Computed values

WNF in I41/a; DFT (r2SCAN); density: 9.74 g/cm³; energy above competing phases: 129 meV/atom; cohesive energy: 5.86 eV/atom; states at Fermi level: 0.26 per eV per atom